Computed values

| Crystal | Space group | Case | Method | Result |
|---|---|---|---|---|
| zirconium tin selenide (ZrSn₃Se₈) | P3̄m1 | - | r²SCAN+D3(BJ) | effective mass of electrons 0.44 m_e |
| hafnium titanium tin sulfide (HfTiSnS₆) | R3̄ | +0.75% strain applied along the [112̄0] axis | HSE06+D3 | calculated minimum direct band gap 1.565 eV; E_strained − E_unstrained 0.383 meV per atom; axial stress under uniaxial loading (tensile positive) 0.849 GPa |
| Co4Mn3Fe | Im-3m | - | r²SCAN-L | calculated energy gap 0.00 eV |
| strontium iridium silicide (SrIr₂Si₂) | I4/mmm | ε = +3% along [100], all other strain components zero | HSEsol | near-Fermi-level density of states (DOS, window half-width ≈ 0.2 eV) 0.202 states/eV per atom |